Ba2ZnF6 (P-3m1) was studied in PBEsol, where its static dielectric constant equals 16.2.

Within PBEsol, orthorhombic LaLuO3 (+2% strain along the [100] axis, no transverse cell relaxation) is found to have a static dielectric constant of 38.0. In experiments on unstrained LaLuO3 (perovskite, Pnma), the static permittivity is 22 (single crystal).

Within r²SCAN, Pt2IBr3 (P1) is found to have a static dielectric constant of 6.7.

Within PBEsol, Mg2CdZnS4 (Cm) is found to have a static dielectric constant of 8.0.

Within r²SCAN, Ba2CaPbSe4 (P2/m) is found to have a static dielectric constant of 19.1.

Within r²SCAN, ScSnIO6 (P312) ((0001) in-plane biaxial strain of +1.2%) is found to have a static dielectric constant of 73.2.

ZrMo2O8 (Pmn2_1) (-2% uniaxial strain parallel to [001]) was studied in PBEsol (remark: doubtful: the cell isn't fully relaxed), where its static dielectric constant equals 12.2.

Within PBEsol, MgAl2Se4 (I-4) is found to have a static dielectric constant of 8.3.

Within r²SCAN, LiTiIrSi (F-43m) is found to have a static dielectric constant of 28.5.

Cu2GaBS4 (I-42m) was studied in r²SCAN (remark: doubtful), where its static dielectric constant equals 9.9.

Na2SrBr4 (C2/m) was studied in PBEsol, where its static dielectric constant equals 6.2.

Within PBEsol, NaLuO2 (P63/mmc) (+1% uniaxial strain along [1-100]) is found to have a static dielectric constant of 15.3.

Ca4ScGa5O13 (I-4) was studied in PBEsol (remark: doubtful: the cells may differ in a second way, such as a distortion that only some of them made, so their differences needn't come from the stated change), where its static dielectric constant equals 8.9.

Cs2MgBrClI2 (Immm) was studied in r²SCAN, where its static dielectric constant equals 8.8.

pyrite-type GeN2 (Pa-3) ((001) in-plane biaxial strain of +1.5%) was studied in AM05, where its static dielectric constant equals 16.6.

Cd4ZnS4Se (R3m) was studied in PBEsol (remark: doubtful), where its static dielectric constant equals 10.1.

Be6S5O (P31m) ((0001) in-plane biaxial strain of +1.6%) was studied in r2SCAN+D3(BJ), where its static dielectric constant equals 7.9.

Within PBEsol, LiIBr2 (P63/mmc) (remark: doubtful) is found to have a static dielectric constant of 12.3.

Within PBEsol, Ba2HgO2Cl2 (C2/m) (in the Sr2HgO2Cl2 lattice) is found to have a static dielectric constant of 9.1.

ScMoN3 (Pmc21) was studied in PBEsol (remark: doubtful), where its static dielectric constant equals 37.8.

Within r²SCAN, Cs2TiBr5I (I4mm) ((110)-plane biaxial strain: +1%, cell clamped out of plane) is found to have a static dielectric constant of 7.5.

Within r2SCAN+D3(BJ), CdHOBr (P6_3mc) is found to have a static dielectric constant of 8.7.

Within r²SCAN, CdZnGeS4 (I-4) is found to have a static dielectric constant of 9.0.

Rb2KTeH (P4/mmm) (+1% uniaxial strain along [100]) was studied in r2SCAN+D3(BJ)-ATM, where its static dielectric constant equals 10.6.

Within r2SCAN+D3(BJ)-ATM, CsKIn2Cl6 (R3) is found to have a static dielectric constant of 10.6.

huanzalaite (MgWO4) ((001) in-plane biaxial strain of -0.8%) was studied in r²SCAN, where its static dielectric constant equals 13.3. Experiment gives unstrained MgWO4 (P2/c) a static permittivity of 18 (298 K, eps22 component, 5-500 kHz).

MgLa2GeO6 (R-3) (+3% strain along the [11-20] axis, no transverse cell relaxation) was studied in PBEsol, where its static dielectric constant equals 29.7.

Within LDA, CsCaP (P4/nmm) is found to have a static dielectric constant of 12.5.

Y2ZnGeO6 (R3) was studied in PBEsol, where its static dielectric constant equals 17.6.

BaMgZrSe4 (P4/nbm) ((001) in-plane biaxial strain of +2.4%) was studied in r²SCAN, where its static dielectric constant equals 8.1.

Mg2GeSiAs4 (I-4) (in the Mg2SnSiAs4 lattice) was studied in r²SCAN, where its static dielectric constant equals 12.2.

Zn5Se3STe (Cm) ((001)-plane biaxial strain: +2%, cell clamped out of plane) was studied in PBEsol (remark: doubtful), where its static dielectric constant equals 11.2.